Calculated properties

In3Ga3PAs5 (space group Pmm2), -0.75% uniaxial strain along [001] by PBEsol → strain energy per atom 0.264 meV atom⁻¹, applied uniaxial stress (σ > 0 for tension) -0.413 GPa
indium gallium arsenide In3Ga2As5 (space group #160), (11-20) in-plane biaxial strain of -0.8% by PBEsol → strain energy per atom 1.294 meV atom⁻¹, mean in-plane normal stress in the tension-positive convention -0.964 GPa
W2GeSi3 (space group Amm2), -1% uniaxial strain along [100] by MACE-MPA-0 (machine-learned potential) → strain energy per atom 2.288 meV atom⁻¹, applied uniaxial stress (σ > 0 for tension) -5.292 GPa
nickel cobalt silicide NiCo3Si8 (space group #65), (010) in-plane biaxial strain of -1.6% by CHGNet 0.3.0 (machine-learned potential) → strain energy per atom 1.973 meV atom⁻¹, mean in-plane normal stress in the tension-positive convention -1.697 GPa
Ti2MoCN2 (space group #164), +1.6% [1-100] uniaxial strain by MACE-MPA-0 (machine-learned potential) → strain energy per atom 0.609 meV atom⁻¹, applied uniaxial stress (σ > 0 for tension) 2.952 GPa
cubic perovskite lanthanum aluminate, -1.5% [110] uniaxial strain by MACE-MPA-0 (machine-learned potential) → strain energy per atom 2.563 meV atom⁻¹, applied uniaxial stress (σ > 0 for tension) -4.964 GPa
double perovskite BYNO, (111) in-plane biaxial strain of +1% by PBEsol → strain energy per atom 2.369 meV atom⁻¹, mean in-plane normal stress in the tension-positive convention 2.559 GPa
hafnium zirconium titanium oxide Hf2ZrTiO8 (space group #3), +0.8% [001] uniaxial strain by PBE → strain energy per atom 0.230 meV atom⁻¹, applied uniaxial stress (σ > 0 for tension) 0.786 GPa
intermetallic PtHg2 (space group #123), uniaxially strained by +3% along [110], zero transverse strain by PBEsol (remark: doubtful) → strain energy per atom 6.356 meV atom⁻¹
CdZn5S3Se3 (space group #8), (001) in-plane biaxial strain of -1% by SevenNet-0 (machine-learned potential) → strain energy per atom 1.238 meV atom⁻¹, mean in-plane normal stress in the tension-positive convention -0.872 GPa
praseodymium indium nitride Pr3InN (space group #221), (001) in-plane biaxial strain of +1.6% by PET-OMat-S (machine-learned potential) → strain energy per atom 6.208 meV atom⁻¹, mean in-plane normal stress in the tension-positive convention 2.300 GPa
Sc2GeSiO7 (space group #8), (001) plane strained biaxially by +3%, remaining dimensions unchanged by rigid-ion Morse (force field) → strain energy per atom 21.77 meV atom⁻¹, mean in-plane normal stress in the tension-positive convention 8.867 GPa
cinnabar-type mercury selenide (space group #152), (10-10) plane strained biaxially by +4.5%, remaining dimensions unchanged by MACE-MPA-0 (machine-learned potential) → strain energy per atom 9.094 meV atom⁻¹, mean in-plane normal stress in the tension-positive convention 0.883 GPa
cubic diamond (carbon), (001) plane strained biaxially by +3%, remaining dimensions unchanged by PBEsol → strain energy per atom 35.85 meV atom⁻¹, mean in-plane normal stress in the tension-positive convention 32.16 GPa
Ti3B2Si (space group #194), (0001) in-plane biaxial strain of -1.6% by CHGNet 0.3.0 (machine-learned potential) → strain energy per atom 3.836 meV atom⁻¹, mean in-plane normal stress in the tension-positive convention -2.630 GPa
intermetallic TiVCo2 (space group #25), (001) plane strained biaxially by +2.4%, remaining dimensions unchanged by PBE (remark: doubtful) → strain energy per atom 18.53 meV atom⁻¹
cadmium zinc oxide CdZnO2 (space group #156), (0001) plane strained biaxially by +1.5%, remaining dimensions unchanged by HSEsol (remark: doubtful: it includes the strain energy of another functional's geometry) → strain energy per atom 22.31 meV atom⁻¹
LaCrTeO6 (space group #163), +1.5% [11-20] uniaxial strain by MACE-MPA-0 (machine-learned potential) → strain energy per atom 1.552 meV atom⁻¹, applied uniaxial stress (σ > 0 for tension) 2.451 GPa
TaNbAsP (space group Imm2), -1.5% biaxial strain in the (001) plane by MACE-MPA-0 (machine-learned potential) → strain energy per atom 9.132 meV atom⁻¹, mean in-plane normal stress in the tension-positive convention -6.012 GPa
2H-tungsten diselenide, +1% [11-20] uniaxial strain by PBE+D3(BJ) → strain energy per atom 1.119 meV atom⁻¹, applied uniaxial stress (σ > 0 for tension) 1.842 GPa
barium titanium tin oxide Ba3Ti2SnO9 (space group #25), +4.5% [010] uniaxial strain by MACE-MPA-0 (machine-learned potential) → strain energy per atom 15.06 meV atom⁻¹, applied uniaxial stress (σ > 0 for tension) 7.408 GPa
CoNi2Cu3 (space group Pmmm), -3% uniaxial strain along [010] by EAM (force field) → strain energy per atom 3.301 meV atom⁻¹, applied uniaxial stress (σ > 0 for tension) -2.953 GPa
monoclinic zinc tungstate, +1% [010] uniaxial strain by PBE → strain energy per atom 0.358 meV atom⁻¹, applied uniaxial stress (σ > 0 for tension) 1.091 GPa
SnGeO4 (space group #14), (001) plane strained biaxially by +1.6%, remaining dimensions unchanged by PBEsol → strain energy per atom 8.227 meV atom⁻¹, mean in-plane normal stress in the tension-positive convention 8.031 GPa
Nb2AsP (space group #7), -1% [100] uniaxial strain by PBEsol → strain energy per atom 2.071 meV atom⁻¹, applied uniaxial stress (σ > 0 for tension) -3.828 GPa
mercury zinc sulfide HgZn3S4 (space group #115), (001) in-plane biaxial strain of -2.4% by r2SCAN → strain energy per atom 6.206 meV atom⁻¹, mean in-plane normal stress in the tension-positive convention -2.017 GPa
Be4Se3S (space group P-43m), -1% biaxial strain in the (111) plane by PET-OMat-S (machine-learned potential) → strain energy per atom 2.015 meV atom⁻¹, mean in-plane normal stress in the tension-positive convention -1.986 GPa
HgZnSSe (space group #160), (0001) in-plane biaxial strain of +2% by Stillinger-Weber (force field) → strain energy per atom 6.780 meV atom⁻¹, mean in-plane normal stress in the tension-positive convention 2.293 GPa
rhodium boride Rh5B4 (space group #194), (10-10) in-plane biaxial strain of +2.4% by r2SCAN → strain energy per atom 11.58 meV atom⁻¹, mean in-plane normal stress in the tension-positive convention 7.179 GPa
lanthanum silver tantalum oxide LaAgTa2O7 (space group #119), +1% [110] uniaxial strain by PBE → strain energy per atom 0.657 meV atom⁻¹, applied uniaxial stress (σ > 0 for tension) 1.542 GPa
Si6C5Ge (space group Cm), -1.5% biaxial strain in the (010) plane by PBEsol (remark: doubtful) → strain energy per atom 8.234 meV atom⁻¹
iron cobalt boride FeCoB (space group #38), -3% [100] uniaxial strain by PET-OMat-S (machine-learned potential) → strain energy per atom 8.063 meV atom⁻¹, applied uniaxial stress (σ > 0 for tension) -9.777 GPa